Calculated properties

crystal & symmetry & method & remark & largest atomic magnetic moment [μ_B] & magnetisation μ$_{0M}$ [T] & ferromagnetic stabilization energy relative to the lowest competing magnetic order [meV per magnetic atom] \\
\hline
NiCo2SnO6 & C2/m & r2SCAN+U+rVV10 & the magnetic order is undecided & 1.66 & 0.22 & 0.0 \\
Sr$_{4}$CoN$_{3}$ & P2$_{1}$/c & DFT-r2SCAN & - & 1.62 & 0.00 & -9 \\